Pr₂Pd₂O₅ [No. 84]
functional: r2SCAN
occupation n_5d per Pr atom: 1.3
occupied Pr 5d band center relative to the valence band maximum: -3.37 eV
occupation n_4d per Pd atom: 8.6
occupied Pd 4d band center relative to the valence band maximum: -2.28 eV
occupation n_2p per O atom: 4.9
occupied O 2p band center relative to the valence band maximum: -3.21 eV

Rh₂IrPt [No. 47]
functional: r2SCAN
occupation n_4d per Rh atom: 8.2
rhodium 4d band centre (filled states only, Fermi level at zero): -3.14 eV
occupation n_5d per Ir atom: 7.8
iridium 5d band centre (filled states only, Fermi level at zero): -3.74 eV
occupation n_5d per Pt atom: 8.8
platinum 5d band centre (filled states only, Fermi level at zero): -3.94 eV

Sc₆Ag₅Bi [No. 71]
functional: r2SCAN
occupation n_3d per Sc atom: 1.9
scandium 3d band centre (filled states only, Fermi level at zero): -1.82 eV
occupation n_4d per Ag atom: 9.7
silver 4d band centre (filled states only, Fermi level at zero): -5.33 eV
occupation n_6s per Bi atom: 1.7
bismuth 6s band centre (filled states only, Fermi level at zero): -11.99 eV

ordered Sr₀.₅Ca₀.₅Cu₂Al [No. 187]
functional: r2SCAN
occupation n_3d per Cu atom: 9.8
copper 3d band centre (filled states only, Fermi level at zero): -3.32 eV
occupation n_3p per Al atom: 3.1
aluminum 3p band centre (filled states only, Fermi level at zero): -2.48 eV

Lu₅Y₃O₁₂ [No. 24]
functional: r2SCAN
occupation n_2p per O atom: 4.9
occupied O 2p band center relative to the valence band maximum: -1.85 eV

Ca4AuIn3 [P4/mmm]
functional: r2SCAN
occupation n_5d per Au atom: 9.8
gold 5d band centre (filled states only, Fermi level at zero): -4.43 eV
occupation n_5s per In atom: 1.6
indium 5s band centre (filled states only, Fermi level at zero): -5.28 eV
occupation n_5p per In atom: 2.8
indium 5p band centre (filled states only, Fermi level at zero): -1.58 eV

C₁₆H₂₈N₂NiO₈ [No. 2]
functional: r²SCAN+rVV10
occupation n_2p per C atom: 2.7
occupied C 2p band center relative to the valence band maximum: -6.29 eV
occupation n_2p per O atom: 4.6
occupied O 2p band center relative to the valence band maximum: -4.28 eV

YMnInTe₃ [No. 63]
functional: r²SCAN+rVV10
occupation n_5s per Te atom: 1.8
occupied Te 5s band center relative to the valence band maximum: -10.94 eV
occupation n_5p per Te atom: 4.6
occupied Te 5p band center relative to the valence band maximum: -2.44 eV

ScFeP [No. 11]
functional: r2SCAN
occupation n_3d per Sc atom: 2.1
scandium 3d band centre (filled states only, Fermi level at zero): -2.79 eV
occupation n_3d per Fe atom: 6.8
iron 3d band centre (filled states only, Fermi level at zero): -2.65 eV
occupation n_3p per P atom: 4.0
phosphorus 3p band centre (filled states only, Fermi level at zero): -4.55 eV

Cr₄Mn₂Zn₃N₃ [No. 15]
functional: r2SCAN
occupation n_2p per N atom: 4.3
nitrogen 2p band centre (filled states only, Fermi level at zero): -5.99 eV

Ba3InGa2O8 [C2/m]
functional: r2SCAN
occupation n_4s per Ga atom: 0.5
occupied Ga 4s band center relative to the valence band maximum: -5.01 eV
occupation n_4p per Ga atom: 0.9
occupied Ga 4p band center relative to the valence band maximum: -2.77 eV
occupation n_2p per O atom: 5.1
occupied O 2p band center relative to the valence band maximum: -1.44 eV

In₂Te₅(I) [No. 9]
functional: r²SCAN+rVV10
occupation n_5s per In atom: 1.1
occupied In 5s band center relative to the valence band maximum: -5.80 eV
occupation n_5p per In atom: 1.7
occupation n_5s per Te atom: 1.8
occupied Te 5s band center relative to the valence band maximum: -10.74 eV
occupation n_5p per Te atom: 4.2

BaLa₂O₄ [No. 63]
functional: r2SCAN
occupation n_2p per O atom: 4.9
occupied O 2p band center relative to the valence band maximum: -1.14 eV

FeCo₂Pt₈ [No. 12]
functional: r2SCAN
occupation n_3d per Fe atom: 6.4
iron 3d band centre (filled states only, Fermi level at zero): -3.90 eV
occupation n_3d per Co atom: 7.6
cobalt 3d band centre (filled states only, Fermi level at zero): -2.81 eV
occupation n_5d per Pt atom: 9.0
platinum 5d band centre (filled states only, Fermi level at zero): -3.59 eV

K₂BaRuO₄ [No. 119]
functional: r2SCAN
occupation n_3p per K atom: 5.9
occupied K 3p band center relative to the valence band maximum: -13.14 eV
occupation n_5p per Ba atom: 5.9
occupied Ba 5p band center relative to the valence band maximum: -12.11 eV
occupation n_4d per Ru atom: 5.9
occupied Ru 4d band center relative to the valence band maximum: -3.30 eV

C₆H₁₀Br₂Cl₂CuN₈ [No. 14]
functional: r²SCAN+rVV10
occupation n_3d per Cu atom: 9.4
occupied Cu 3d band center relative to the valence band maximum: -2.58 eV
occupation n_2p per C atom: 2.6
occupied C 2p band center relative to the valence band maximum: -6.33 eV
occupation n_2p per N atom: 2.7
occupied N 2p band center relative to the valence band maximum: -5.19 eV

ordered Mg₁.₅Zn₀.₅In [No. 72]
functional: r2SCAN
occupation n_3d per Zn atom: 10
zinc 3d band centre (filled states only, Fermi level at zero): -7.61 eV
occupation n_5s per In atom: 1.7
indium 5s band centre (filled states only, Fermi level at zero): -5.70 eV
occupation n_5p per In atom: 3.4
indium 5p band centre (filled states only, Fermi level at zero): -2.36 eV

K3Np3SnS8 [R-3m]
functional: r²SCAN+rVV10
occupation n_3p per K atom: 6.0
potassium 3p band centre (filled states only, Fermi level at zero): -14.37 eV
occupation n_6d per Np atom: 2.0
occupation n_5f per Np atom: 4.1
neptunium 5f band centre (filled states only, Fermi level at zero): -0.90 eV
occupation n_5s per Sn atom: 1.4

ScNiCuGa [No. 216]
functional: r2SCAN
occupation n_3d per Sc atom: 2.0
scandium 3d band centre (filled states only, Fermi level at zero): -2.44 eV
occupation n_3d per Ni atom: 8.9
nickel 3d band centre (filled states only, Fermi level at zero): -1.85 eV
occupation n_3d per Cu atom: 9.7
copper 3d band centre (filled states only, Fermi level at zero): -3.58 eV

K₃WOS₃Cl [No. 29]
functional: r²SCAN+rVV10
occupation n_3p per K atom: 6.0
occupied K 3p band center relative to the valence band maximum: -12.09 eV
occupation n_5d per W atom: 4.1
occupied W 5d band center relative to the valence band maximum: -3.25 eV
occupation n_2p per O atom: 4.7
occupied O 2p band center relative to the valence band maximum: -3.30 eV

Y₂PtCu [No. 11]
functional: r2SCAN
occupation n_4d per Y atom: 2.1
yttrium 4d band centre (filled states only, Fermi level at zero): -2.32 eV
occupation n_5d per Pt atom: 9.0
platinum 5d band centre (filled states only, Fermi level at zero): -3.68 eV
occupation n_3d per Cu atom: 9.7
copper 3d band centre (filled states only, Fermi level at zero): -3.21 eV

Ti6Pd5Au [Immm]
functional: r2SCAN
occupation n_3d per Ti atom: 2.8
titanium 3d band centre (filled states only, Fermi level at zero): -1.75 eV
occupation n_4d per Pd atom: 9.2
palladium 4d band centre (filled states only, Fermi level at zero): -3.79 eV
occupation n_5d per Au atom: 9.5
gold 5d band centre (filled states only, Fermi level at zero): -5.61 eV

Hf₄AlGeC₂ [No. 187]
functional: r2SCAN
occupation n_5d per Hf atom: 2.9
occupation n_3p per Al atom: 2.2
aluminum 3p band centre (filled states only, Fermi level at zero): -2.30 eV
occupation n_4s per Ge atom: 1.4
germanium 4s band centre (filled states only, Fermi level at zero): -8.79 eV
occupation n_4p per Ge atom: 2.8

RbSrBiCl₆ [No. 163]
functional: r²SCAN+rVV10
occupation n_4p per Rb atom: 6.0
occupied Rb 4p band center relative to the valence band maximum: -8.52 eV
occupation n_6s per Bi atom: 2.0
occupied Bi 6s band center relative to the valence band maximum: -8.53 eV
occupation n_6p per Bi atom: 1.8
occupation n_3p per Cl atom: 5.6

ordered Sn₀.₅Ge₀.₅S₂ [No. 12]
functional: r²SCAN+rVV10
occupation n_3p per S atom: 4.5
occupied S 3p band center relative to the valence band maximum: -2.12 eV

NaTlPb₂I₆ [No. 146]
functional: r²SCAN+rVV10
occupation n_6s per Tl atom: 2.0
occupied Tl 6s band center relative to the valence band maximum: -3.89 eV
occupation n_6p per Tl atom: 1.0
occupation n_6s per Pb atom: 2.0
occupied Pb 6s band center relative to the valence band maximum: -7.13 eV
occupation n_6p per Pb atom: 1.6

Sc₄SnC₂Sb [No. 187]
functional: r2SCAN
occupation n_3d per Sc atom: 1.8
occupation n_5s per Sn atom: 1.5
tin 5s band centre (filled states only, Fermi level at zero): -7.08 eV
occupation n_5p per Sn atom: 2.9
tin 5p band centre (filled states only, Fermi level at zero): -2.33 eV
occupation n_2p per C atom: 3.5

BaZnGeSe4 [Ama2]
functional: r²SCAN+rVV10
occupation n_5p per Ba atom: 6.0
occupied Ba 5p band center relative to the valence band maximum: -12.12 eV
occupation n_3d per Zn atom: 10
occupied Zn 3d band center relative to the valence band maximum: -5.96 eV
occupation n_4s per Ge atom: 1.3
occupied Ge 4s band center relative to the valence band maximum: -9.14 eV

CuBO₂ [No. 122]
functional: r2SCAN
occupation n_3d per Cu atom: 9.9
occupied Cu 3d band center relative to the valence band maximum: -0.99 eV
occupation n_2p per B atom: 1.1
occupied B 2p band center relative to the valence band maximum: -9.09 eV
occupation n_2p per O atom: 4.8
occupied O 2p band center relative to the valence band maximum: -6.55 eV

Ca₂RhPt₃Sb₄ [No. 115]
functional: r2SCAN
occupation n_4d per Rh atom: 8.6
rhodium 4d band centre (filled states only, Fermi level at zero): -2.31 eV
occupation n_5d per Pt atom: 9.2
platinum 5d band centre (filled states only, Fermi level at zero): -3.79 eV
occupation n_5s per Sb atom: 1.7
antimony 5s band centre (filled states only, Fermi level at zero): -10.07 eV

Zr3Cu4Zn2 [P-3m1]
functional: r2SCAN
occupation n_4d per Zr atom: 3.5
zirconium 4d band centre (filled states only, Fermi level at zero): -2.17 eV
occupation n_3d per Cu atom: 9.7
copper 3d band centre (filled states only, Fermi level at zero): -3.48 eV
occupation n_3d per Zn atom: 9.9
zinc 3d band centre (filled states only, Fermi level at zero): -7.18 eV

NiCrO4·H2O [C2/c]
functional: r²SCAN+U
occupation n_1s per H atom: 0.3
occupied H 1s band center relative to the valence band maximum: -7.63 eV